crystal, space group, system, method, remark, substitution energy [eV]
In4Ga3Sb7, "Cm, no. 8", "In-site Zn (site 1 of 4), site fraction 1/12", N12, doubtful: it includes the strain energy of another functional's geometry, 0.24
A15 Ti3Ir, Pm-3n, "Hf substituting for Ti, 1 in 24", HSE06, "doubtful: the cells may differ in a second way, such as a distortion that only some of them made, so their differences needn't come from the stated change", 0.24
Nb3Mo13, "Amm2, no. 38", "Mo-site Re (site 6 of 7), site fraction 1/26", r2SCAN+rVV10, -, -0.12
La2PoH4, "R-3m, no. 166", "Po-site Bi, site fraction 1/4", BEEF-vdW, doubtful: it includes the strain energy of another functional's geometry, 1.55
TaIrCoAl, "P4mm, no. 99", "Ta-site Ti, site fraction 1/8", r2SCAN, -, -0.30
Cu2ZnSiS2Te2, C2, "As substituting for S, 1 in 8", HSE06, doubtful: it includes the strain energy of another functional's geometry, 1.56
Mg3Pt12Ge, "P4/mmm, no. 123", "Mg-site Cd (site 1 of 2), site fraction 1/6", PBEsol, -, 1.61
HfSn3S2Se6, "P2/m, no. 10", "S-site P, site fraction 1/4", MS-B86bl, doubtful: it includes the strain energy of another functional's geometry, 1.94
LaY5N6, "C2/m, no. 12", "Y-site Sr (site 2 of 3), site fraction 1/20", PBEsol, -, 3.20
post-perovskite magnesium metagermanate, "Cmcm, no. 63", "Mg-site Si, site fraction 1/6", HSE06, doubtful: it includes the strain energy of another functional's geometry, 4.45
ZrTe, P-6m2, "Se substituting for Te, 1 in 18", PET-MAD-S 1.6 (machine-learned potential), -, -0.76
WMo2Cr, "P4mm, no. 99", "W-site Ta, site fraction 1/8", r2SCAN, -, -0.49
Hf4GaGeC2, "P-6m2, no. 187", "C-site Cl, site fraction 1/8", PBEsol, -, 2.09
Ba2Bi2O2Se3, "C2/m, no. 12", "Bi-site Mg, site fraction 1/6", HSE06, doubtful: it includes the strain energy of another functional's geometry, -0.52
InGa2P2As, "P3m1, no. 156", "As-site Se (site 2 of 2), site fraction 1/6", r2SCAN+D3(BJ), doubtful: it includes the strain energy of another functional's geometry, 0.62
Al2MoO6, "P4_2/mnm, no. 136", "Mo-site vanadium, site fraction 1/4", PBEsol, -, 0.58
molybdenum, -, "substitutional Ag, site fraction 1/32", LDA, doubtful: it includes the strain energy of another functional's geometry, 1.68
Ga4NP3, "R3m, no. 160", "P-site Se (site 2 of 3), site fraction 1/12", LDA, doubtful: it includes the strain energy of another functional's geometry, -0.01
WAlO4, "C2/m, no. 12", "O-site P (site 3 of 3), site fraction 1/24", r2SCAN+D3(BJ), doubtful: it includes the strain energy of another functional's geometry, 9.38
Ti3TaIn2C2, P3m1, "Zr substituting for Ta, 1 in 4", vdW-DF2, doubtful: it includes the strain energy of another functional's geometry, -0.62
TiMoTe4, "P-3m1, no. 164", "Te-site I (site 1 of 4), site fraction 1/24", HSE06, doubtful: it includes the strain energy of another functional's geometry, -0.13
Sr3Pt4Ge2, "C2/m, no. 12", "Sr-site La (12-fold site), site fraction 1/9", HSE06, -, -0.92
TiNbWCo9, "Amm2, no. 38", "Co-site Ir (next to 8 Co, 2 Nb and 2 W), site fraction 1/18", r2SCAN, -, -0.63
In5Ga3P6Sb2, "Fmm2, no. 42", "In-site Sn (next to 4 P), site fraction 1/10", PET-MAD-S 1.6+D3(BJ) (machine-learned potential), -, 0.90
Sc2Ir2O7, "Fd-3m, no. 227", "Ir-site vanadium, site fraction 1/8", PBEsol, doubtful, -4.75
MoCoGa, F-43m, "Ir substituting for Co, 1 in 8", PBEsol, -, 0.08
omega-phase titanium, -, "substitutional Mn (11-fold site), site fraction 1/36", PBEsol, -, 0.12
famatinite (Cu3SbS4), -, "Cu-site Na (site 1 of 2), site fraction 1/12", PET-MAD-S 1.6 (machine-learned potential), -, -1.15
TiPtCu4, F-43m, "Sc substituting for Ti, 1 in 4", r2SCAN+SOC, -, -0.72
monoclinic zinc diarsenide, -, "Zn-site Mn (site 1 of 2), site fraction 1/8", r2SCAN, -, 0.25
Sc6RuTe2, "P31m, no. 157", "Te-site I, site fraction 1/6", r2SCAN+SOC, doubtful: it includes the strain energy of another functional's geometry, 1.36
stannite-type copper zinc tin sulphide, -, "S-site Bi, site fraction 1/16", r2SCAN, -, 2.42